Computed values

1. neutral Si atom interacting with a neutral Br atom in vacuum, lowest-energy electronic solution found, classical scattering integral over the repulsive part of the pair potential, energy as ECM: scalar-relativistic LDA (remark: not checked against measurements) σm at 100 eV 3.60 Å², σm at 300 eV 2.03 Å², σm at 1000 eV 1.01 Å², σm at 3000 eV 0.467 Å²
2. gaseous MoF3: PBE0-D3(BJ) energy of the broken-symmetry doublet relative to the quartet 64.4 kJ/mol
3. F in place of O at the 180° domain wall on (100) in polar orthorhombic (Pca21) Hf0.5Zr0.5O2, with the tetragonal pattern reversed and the polar layers in register, cations ordered in planes that alternate along c, charge +1, defect at (0.25, 0.75, 0.25) of the non-polar parent's cell, 3-fold O site, one defect per 51 Å² of wall: HSE06 on r2SCAN+rVV10 geometries (remark: not checked against measurements; uncorrected for its images' field, which can attract the wall) Eb to the domain wall (positive if attractive) 0.320 eV, magnitude of the energy change of the defect from one domain to the other 0.006 eV
4. MFM capacitor at V = 0 (film: Pca21 Hf0.5Zr0.5O2 (001), both electrodes: Mo (110)), 8 cation planes thick, ordered alloy, bcc Mo strained to fit the film, abrupt single-domain model, polarization counted from cubic fluorite, with 1/6 O removed for each outermost cation at its top interface: PBEsol on r2SCAN+rVV10 geometries (remark: not checked against measurements) difference in average electron barrier height of the two interfaces (polarization up minus down) 0.02 eV, ΔE (Pup state minus P_down state) -0.04 J/m^2
5. a-InGaZnO4 cooled at a rate of 3 × 10¹² K/s, O atom (bonded to 1 In and 3 Zn; 3.98 Å from the defect) at interstitial H (charge -1; as a hydroxyl; nearest metals Ga at 2.4 Å, Zn at 2.5 Å, Zn at 2.9 Å, Zn at 2.9 Å and Ga at 3.1 Å): DFT (r2SCAN) (remark: not checked against measurements; a learned potential made the glass; metals trap two of the electrons, and in HSE06 such forms are almost never as stable as charge +1; without the cell's charged background, about 0.2 eV higher per unit of positive charge; with the core hole its sign may differ) O 1s binding energy shift in the initial-state approximation, relative to the O mean in the pristine film 0.28 eV, O 1s BE shift (initial state only, same atom, defective minus pristine) 0.06 eV
6. ordinary Zr–O bond in the vicinity of the interface of amorphous ZrO2 on amorphous SiO2, 2.1 Å into the amorphous ZrO2 from interface 1, total charge 0, reaction: Zr-O + H2 → Zr-H + H-O: r2SCAN+rVV10 (remark: one path at one site in one model; not checked against measurements) initial-state energy on the reaction path, measured from the bare neutral site and isolated H2 -0.12 eV, transition-state energy relative to the isolated neutral site and gas-phase H2 2.11 eV, energy of the reaction-path end point relative to the neutral site and H2 at infinite separation 1.79 eV
7. 4H-SiC(0001) with a single fluorine atom chemisorbed on each first-layer Si atom, etch step (*C)3SiF + H(g) → (*C)2SiHF + *C• (H• breaking the Si-C back bond, from the Si side), computational cell spanning 0.98 nm² in the surface plane: r2SCAN+rVV10 (remark: not checked against measurements; on the hexagonally stacked one of this polytype's two terraces) reactant adsorption energy (negative if bound) -0.04 eV, relative energy of the product (separated reactants = 0) 0.79 eV
8. bare Si(100) p(2×2) surface with tilted dimers, B atom (bonded to 3 H, and to 2 Si of the surface) of intact adsorbed BH3, at a coverage of 0.85/nm²: r2SCAN+rVV10 (remark: partly dissociated, with a bond stretched by over 18%) smallest bond length d(B–H) 1.20 Å, longest B–H bond length 1.42 Å, minimum B–Si bond distance to the substrate 2.03 Å, B-Si bond length to surface (max) 2.28 Å, perpendicular height above the outermost heavy atom of the adsorbate-free substrate 1.4 Å
9. a-InGaZnO (In:Ga:Zn = 2:1:3), O atom (of a hydroxyl; neighbours Zn at 2.00 Å (which has 4 O), In at 2.14 Å (5 O), In at 2.15 Å (5 O); H at 0.980 Å; 0.98 Å from the defect) at an O vacancy holding two H (charge +2; as one H on metal and a hydroxyl; the missing O was bonded to 1 In and 3 Zn; nearest metals Zn at 1.7 Å, Zn at 2.2 Å, Zn at 2.2 Å, In at 2.5 Å and Zn at 3.0 Å): LAK ΔSCF on r2SCAN geometries (remark: a learned potential made the glass; without the cell's charged background, about 0.2 eV higher per unit of positive charge) core-electron binding energy shift ΔCEBE of O 1s from the O mean in the defect-free film 2.11 eV
10. EtCOOH adsorbed on hydroxylated monoclinic HfO2(-111), with 2.3 terminal OH and 2.3 bridging OH per nm², non-dissociative adsorption, θ = 0.76 nm⁻²: r2SCAN+rVV10 (remark: at best metastable, as a reacted form is lower in r2SCAN+rVV10) deformation energy of the substrate 0.49 eV, E(adsorbate in adsorbed geometry) − E(relaxed free adsorbate) 0.53 eV, interaction energy between the distorted adsorbate and distorted surface -2.71 eV, non-local dispersion part of the adsorption energy -0.33 eV
11. Hf0.5Zr0.5O2 (polar orthorhombic, No. 29) doped with Lu and Nb on 12.5% and 12.5% of the cation sites respectively, fully relaxed, single Hf12Zr12Lu4Nb4O64 SQS: DFT-LDA mean static k value at fixed strain 24.1, static dielectric tensor component ε11 at fixed strain, with 1 along the long axis a 21.5, εb at fixed strain (static) 26.7, low-frequency dielectric constant along [001], the polar axis, at constant strain 24.1
12. neutral Ar atom interacting with a neutral Br atom in vacuum, lowest-lying state found, rV(r)/(Z_1Z_2) in atomic units: scalar-relativistic r2SCAN (remark: not checked against measurements) screening function at an interatomic distance of 0.2 Å 0.255, screening function at an interatomic distance of 0.25 Å 0.195, screening function at an interatomic distance of 0.3 Å 0.152, screening function at an interatomic distance of 0.35 Å 0.122, screening function at an interatomic distance of 0.4 Å 0.101, screening function at an interatomic distance of 0.45 Å 0.0829
13. iron cluster (n = 6) on a monolayer WSe2 support, lowest-energy structure found, unreacted with the surface: r2SCAN+rVV10 (remark: this method missed its lab check; a much lower form may have been missed; rests on an intact structure that is metastable against reacting with the surface) E_4 + E_2 − EN (adsorbed clusters, N the total number of atoms) 3.64 eV
14. gas-phase dissociation AsH(NMe2) → AsH + NMe2: r2SCAN-D4//ωB97X-D3(BJ) (remark: not checked against measurements) dissociation energy at 0 K 2.22 eV
15. a-In-Ga-Zn-O (In:Ga:Zn = 2:1:2) containing an O_i defect, peroxo site, q = 0 geometry: d(O–Ga) = 2.05 Å, d(O–In) = 2.24 Å, d(O′–Ga) = 1.91 Å, d(O′–In) = 2.21 Å, EF = EC, vs. ½O2: HISS (remark: a learned potential made the glass; not checked against measurements, and a related check on crystals missed; one site in one model) formation energy in charge state 0 1.05 eV, formation energy in charge state -2 -1.32 eV
16. bixbyite diindium trioxide (Ia-3, cubic), Hg atom occupying an In lattice site, charge -1, on the In site with 6 O at 2.13 to 2.23 Å, atom: In with 6 O at 2.12 to 2.21 Å, 3.4 Å from the defect: HSE06 ΔSCF on r2SCAN geometries (remark: such values missed their lab check, which had only other elements) In 3d binding energy shift with respect to the corresponding site in the pristine bulk -0.45 eV, In 3d core-level shift with respect to the site-averaged pristine bulk value -0.49 eV
17. H2O on amorphous SiO2 with 2.1 trimethylsiloxy (OSiMe3) and 2.1 OH groups per nm², non-dissociative adsorption, θ = 0.69 nm⁻²: r2SCAN+rVV10 (remark: not checked against measurements; distant slab atoms move, so it may depend on the cell's size; one small patch, and a learned potential made the glass; the surface is metastable, as it has a lower form) adsorption energy, defined as E(adsorbate/surface) − E(surface) − E(free adsorbate) -0.61 eV
18. an O vacancy near the interface of Al2O3 on Si(001), 3.8 Å into the amorphous Al2O3 from interface 2, the lower (001) face of Si against Al2O3, at a site bonded to 3 Al, Fermi level at the VBM of Si, against O2 molecules: HISS (remark: one site in one model; includes a wider rearrangement of the stack; not converged with the cell's size; not checked against measurements) defect formation energy in charge state +1 6.15 eV
19. w-Al0.75Sc0.25N:(Mg,O) with Mg substituting 4.17% of cations and O substituting 4.17% of anions, fully relaxed, single Al34Sc12Mg2N46O2 SQS: r2SCAN+rVV10 cell volume per cation 22.56 Å3, c/a ratio 1.551, internal parameter u averaged over the cell 0.3916
20. gaseous ScCl3(OH2), name: aquatrichloroscandium: binary-encounter-Bethe (BEB) theory on Hartree-Fock orbitals with an ωB97M-V threshold (remark: not checked against measurements; Hartree-Fock's electronic state may differ from DFT's) total ionisation cross section σ_ion for 12 eV electrons 0.108 Å², total ionisation cross section σ_ion for 15 eV electrons 1.96 Å², total ionisation cross section σ_ion for 20 eV electrons 5.53 Å², total ionisation cross section σ_ion for 30 eV electrons 10.1 Å², total ionisation cross section σ_ion for 50 eV electrons 13.8 Å², total ionisation cross section σ_ion for 70 eV electrons 14.5 Å²
21. (0001)-oriented β-Si3N4 with 6.0 NH2 and 6.0 NH surface species per nm², band of the rock of NH2 bonded to Si (3 modes per cell) at the reacting site after the step N-H* + Hf(MeCp)2Me(OMe) → N-Hf(MeCp)2(OMe)* + CH4, cell covering 1.5 square nanometres: r2SCAN+rVV10 (remark: the product may have lower forms) portion of the band attributable to the stated motion 80 %
22. gas-phase reaction VCl3(OtBu) → VCl3 + OtBu: CCSD(T)//PBE0-D3(BJ) (remark: not checked against measurements; the program warned about an electronic state) bond strength as the dissociation enthalpy at T = 298 K 369.1 kJ/mol
23. a shorted capacitor of polar (Pca21) Hf0.5Zr0.5O2 (001) between W(110) electrodes, 8 cation planes thick, ordered alloy, bcc W strained to fit the film, abrupt single-domain model, polarization counted from cubic fluorite, with 1/2 O added for each outermost cation at its top interface, at the top electrode: PBEsol on r2SCAN+rVV10 geometries (remark: the same calculation in r2SCAN+rVV10 missed its lab check; includes any change in the interface's bonding) ΔφBn on switching P from pointing toward the electrode to pointing away from it 0.25 eV
24. wurtzite AlN (P63mc), Mg on Al's site next to interstitial H, charge 0: DFT (r2SCAN) (remark: such values missed their lab check) N 1s EB(defective) − EB(pristine) in the initial-state picture for an atom 0.5 Å from the defect centre 1.31 eV, N 1s EB(defective) − EB(pristine) in the initial-state picture for an atom 2.9 Å from the defect centre -0.53 eV, initial-state N 1s BE shift vs. the perfect crystal (avg. of 2 atoms, 3.0 Å from defect center) -0.65 eV, initial-state N 1s BE shift vs. the perfect crystal (avg. of 2 atoms, 3.2 Å from defect center) 0.12 eV, N 1s EB(defective) − EB(pristine) in the initial-state picture for an atom 3.3 Å from the defect centre 0.22 eV, N 1s EB(defective) − EB(pristine) in the initial-state picture for an atom 3.4 Å from the defect centre 0.23 eV